r2SCAN+rVV10 run on hydroxylated α-cristobalite SiO2(101) (single silanols, 4.9 OH/nm²), reaction O-InMe2* + tBuOH → O-InMe(OtBu)* + CH4 (co-reactant's ligand exchange; following O-H* + InMe3 → O-InMe2* + CH4; the grafted In is bonded to one O and one OH of the surface), A_cell = 1.63 nm² finished: equilibrium length of the product's newly created In-O bond = 2.03 Å, equilibrium length of the product's newly created H-O bond = 1.01 Å
r2SCAN+rVV10 run on Si0.5Ge0.5 (100) with each dimer carrying OH on its Si atom and H on its Ge atom, alternating from one side of the row to the other, reaction O-H* + InMe3 → O-InMe2* + CH4 (first ligand exchange), in-plane supercell area 1.22 nm² (remark: one random arrangement of the alloy) finished: formed In-O bond length in the final state (FS) = 2.08 Å